Simulation summary

Calculations on neutral antisite Ga on the Sc sublattice in ScV2Ga4 (I4/mmm) (supercell of 28 atoms) with PBEsol yield a density of states within about 0.4 eV of the Fermi level of 0.588 states/eV per atom.
With PET-OMat-S (machine-learned potential), we obtain for the (11-20) MgV4AlC2 surface (P-6m2) (7.3 Å thick film) a surface energy of 2.52 J/m2.
Calculations on neutral interstitial Cl in Cs2RbAlCl6 (Fm-3m) (supercell of 30 atoms) with HSE06 yield a largest shift of a host atom of 0.810 Å.
Calculations on ZrSnPt2S8 (P-3m1) with HSE06+D3(BJ) yield a computed widest gap near the Fermi level of 1.234 eV and a computed gap between filled and empty levels of 1.234 eV.
Calculations on CoNi3Cu2 (P-3m1) with HSE06 yield a density of states within about 0.4 eV of the Fermi level of 0.333 states/eV per atom, a spin polarisation near the Fermi level of -32.50 % and a largest spin moment on one atom of 2.222 μB.
With HSE06, we obtain for KAgRuF6 (P312) a computed gap between filled and empty levels of 2.364 eV and a largest spin moment on one atom of 1.401 μB.
With vdW-DF2, we obtain for Cd substituting for Zn (site 3 of 5) in Ba2AgZn7 (P-4m2) (1 in 28) a density of states within about 0.4 eV of the Fermi level of 0.625 states/eV per atom.
Calculations on a Se substitutional on O (next to 1 W) in huanzalaite (magnesium tungsten oxide) (1 of 16 replaced) with PBEsol yield a substitution energy of 5.22 eV.
Calculations on Mn2RuSn (F-43m) with PBEsol (remark: doubtful) yield a lattice constant a of 6.071 Å, a density of 9.784 g/cm³, a mean distance to the nearest neighbour of 2.629 Å and a shortest distance between two atoms of 2.629 Å.
With r2SCAN, we obtain for a Sn substitutional on In (next to 2 As and 2 P) in In5P2As2Sb (Cm) (1 of 15 replaced) a lattice constant a of 14.37 Å, a lattice constant b of 4.353 Å, a lattice constant c of 10.61 Å, a mean distance from the doped site to its 4 nearest neighbours of 2.667 Å and a change in volume per atom of 1.097 %.
Calculations on a Pt substitutional on Ni in Pd3Ni (I4/mmm) (1 of 8 replaced) with PBEsol yield a lattice constant a of 3.804 Å, a lattice constant c of 7.627 Å, a mean distance from the doped site to its 12 nearest neighbours of 2.724 Å and a change in volume per atom of 0.994 %.
With rVV10, we obtain for a Cl substitutional on Se (site 2 of 5) in TaSn4Se10 (P-3m1) (1 of 30 replaced) a density of states within about 0.4 eV of the Fermi level of 0.318 states/eV per atom.
With mBEEF, we obtain for an Ag substitutional on Au in alpha-TiAu (with 6.25% silver) a density of states within about 0.4 eV of the Fermi level of 0.543 states/eV per atom.
With mBEEF, we obtain for Sr3LaMgIn3 (R3m) (remark: doubtful: it includes the strain energy of another functional's geometry) a formation energy of -0.42 eV/atom.
Calculations on the (0001) La2Pd6P surface (R-3m) (22.6 Å thick film) with rev-vdW-DF2 yield a density of states within about 0.2 eV of the Fermi level of 0.521 states/eV per atom.
Calculations on Pt7Cu2 (P-31m) with r2SCAN yield an elastic constant C33 of 365.6 GPa, an elastic constant C44 of 56.15 GPa, a Poisson's ratio (Hill average) of 0.355, a longitudinal speed of sound in a polycrystal of 4.327 km/s, a transverse speed of sound in a polycrystal of 2.050 km/s and an elastic Debye temperature of 281.1 K.